Calculated properties

Formula	Symmetry	Theory	Result
Sr2NiAgP2	P-6m2	r²SCAN	mean Bader atomic volume of strontium 18.6 Å³; mean Bader atomic volume of nickel 18.3 Å³; mean Bader atomic volume of silver 22.1 Å³; mean Bader atomic volume of phosphorus 26.4 Å³
K3Al2Sb3	Cmcm	r2SCAN+rVV10	mean Bader atomic volume of potassium 24.3 Å³; mean Bader atomic volume of aluminum 11.1 Å³; mean Bader atomic volume of antimony 58.7 Å³